With rVV10, we obtain for P substituting for Se (P(Se)) (next to 6 Bi) in triclinic Bi5SbSe2Te7 (P1, No. 1) (1 of 4 replaced) a substitution energy of 1.62 eV.

With r2SCAN, we obtain for Se substituting for As (Se(As)) in tetragonal ordered InP0.5As0.25Sb0.25 (I-4, No. 82) (1 of 5 replaced) (remark: doubtful) a substitution energy of -0.09 eV.

With r2SCAN+rVV10, we obtain for Cu substituting for Fe (site 2 of 3) in Fe3Pt4Ni (Pmma) (1 in 12) (remark: doubtful: it includes the strain energy of another functional's geometry) a substitution energy of 0.17 eV.

Calculations on Ge substituting for Pt (Ge(Pt)) (site 1 of 2) in D0c AlPt3 (1 of 24 replaced) with PBEsol yield a substitution energy of -0.17 eV.

Calculations on In substituting for Cd (In(Cd)) (site 1 of 3) in monoclinic ordered Cd0.75Zn0.25Te (Pm, No. 6) (1 of 12 replaced) with HSE06 (remark: doubtful) yield a substitution energy of 1.28 eV.

With HSE06, we obtain for P substituting for N (P(N)) in tetragonal RuCaBN (P4/nmm, No. 129) (1 of 8 replaced) a substitution energy of -1.65 eV.

Calculations on Hf substituting for Ti in beta-Al2TiO5 (Cmcm) (1 in 6) with HSE06 (remark: doubtful: two programs disagree under PBEsol) yield a substitution energy of -0.55 eV.

With MACE-MPA-0 (machine-learned potential), we obtain for Zr substituting for Bi (Zr(Bi)) in cubic Bi4Si3O12 (bismuth orthosilicate) (I-43d, No. 220) (1 of 8 replaced) a substitution energy of -5.07 eV.

With vdW-DF-cx, we obtain for Ga substituting for Ge in Ag2ZnGeSe4 (I-4) (1 in 5) (remark: doubtful: it includes the strain energy of another functional's geometry) a substitution energy of -0.44 eV.

Calculations on Cu substituting for Ag (Cu(Ag)) in chalcopyrite silver indium sulfide (1 of 8 replaced) with r2SCAN+D3(BJ) yield a substitution energy of -0.13 eV.

With r2SCAN, we obtain for Mg substituting for As (next to 3 Pd and 6 Y) in YPdAs (P31m) (1 in 9) a substitution energy of 4.13 eV.

Calculations on Ag substituting for Hg (Ag(Hg)) (site 2 of 4) in triclinic Hg4Cd2MgTe7 (P1, No. 1) (1 of 8 replaced) with r2SCAN-L yield a substitution energy of 0.45 eV.

Calculations on Sn substituting for Ge (Sn(Ge)) in hexagonal Y5Ge3 (P6_3/mcm, No. 193) (1 of 12 replaced) with r2SCAN yield a substitution energy of 0.33 eV.

With HSE06, we obtain for Zn substituting for Zr (Zn(Zr)) in tetragonal ZrCo2Si2 (I4/mmm, No. 139) (1 of 5 replaced) a substitution energy of 3.89 eV.

Calculations on S substituting for O (S(O)) in 3R-copper indium oxide (1 of 14 replaced) with LDA (remark: doubtful: it includes the strain energy of another functional's geometry) yield a substitution energy of 2.41 eV.

Calculations on O substituting for N in Hf4BN2 (Cmcm) (1 in 12) with BEEF-vdW (remark: doubtful: it includes the strain energy of another functional's geometry) yield a substitution energy of -1.44 eV.

With HSE06, we obtain for Pd substituting for Co in Sc2RuCo (P4/mmm) (1 in 8) a substitution energy of -1.86 eV.

With PBEsol, we obtain for Na substituting for Ta (Na(Ta)) in double perovskite strontium aluminum tantalate (Fm-3m, No. 225) (1 of 4 replaced) a substitution energy of 13.64 eV.

With vdW-DF3-opt2, we obtain for Sb substituting for Pt in A15 V3Pt (Pm-3n) (1 in 8) (remark: doubtful: it includes the strain energy of another functional's geometry) a substitution energy of 1.13 eV.

Calculations on Au substituting for Zn (Au(Zn)) in monoclinic ordered Cd0.75Zn0.25Se0.75Te0.25 (Pm, No. 6) (1 of 4 replaced) with HSE06 yield a substitution energy of 2.45 eV.

Calculations on Se substituting for I (Se(I)) in rhombohedral TcNa2I6 (R-3, No. 148) (1 of 24 replaced) with r2SCAN+rVV10 yield a substitution energy of 0.50 eV.

Calculations on Si substituting for Ga (Si(Ga)) in cubic GaAuZr6 (Pm-3, No. 200) (1 of 4 replaced) with GAM (remark: doubtful: it includes the strain energy of another functional's geometry) yield a substitution energy of -0.29 eV.

With r2SCAN, we obtain for Cs substituting for Ba (Cs(Ba)) (8-fold site) in rhombohedral IrBa4O6 (R-3c, No. 167) (1 of 16 replaced) (remark: doubtful: the cells may differ in a second way, such as a distortion that only some of them made, so their differences needn't come from the stated change) a substitution energy of 2.91 eV.

Calculations on P substituting for S (P(S)) in triclinic MoSCl3 (P-1, No. 2) (1 of 8 replaced) with rVV10 yield a substitution energy of 0.51 eV.

With HSE06, we obtain for Ag substituting for Ti (Ag(Ti)) in tetragonal STO (1 of 8 replaced) a substitution energy of 12.94 eV.

With r2SCAN+rVV10, we obtain for Au substituting for Pt (Au(Pt)) in a sheet of PdPtTe3S (1 of 4 replaced) a substitution energy of 1.38 eV.

Calculations on Mo substituting for Ti (Mo(Ti)) (next to 8 Al and 4 Ti) in tetragonal Al2InTi3 (P4/mmm, No. 123) (1 of 12 replaced) with r2SCAN yield a substitution energy of 0.43 eV.

With LDA, we obtain for Br substituting for Se (Br(Se)) in rocksalt tin monoselenide (Fm-3m, No. 225) (1 of 16 replaced) (remark: doubtful) a substitution energy of -0.16 eV.

Calculations on N substituting for As (N(As)) (next to 4 In) in monoclinic ordered In0.6Ga0.4As0.4Sb0.6 (C2, No. 5) (1 of 6 replaced) with HSE06 yield a substitution energy of 2.12 eV.

Calculations on Ga substituting for In (Ga(In)) (next to 6 Au and 4 Cu) in tetragonal In2CuAu3 (P4mm, No. 99) (1 of 8 replaced) with PET-OMAD-S (machine-learned potential) yield a substitution energy of -0.07 eV.

Calculations on Ag substituting for Cu (Ag(Cu)) in stannite-type SnCdCu2Te4 (1 of 8 replaced) with PBEsol+D3 (remark: doubtful: it includes the strain energy of another functional's geometry) yield a substitution energy of 0.10 eV.

Calculations on Ge substituting for Nb (Ge(Nb)) in ferroelectric lithium niobate (R3c, No. 161) (1 of 8 replaced) with r2SCAN+D3(BJ) yield a substitution energy of 6.77 eV.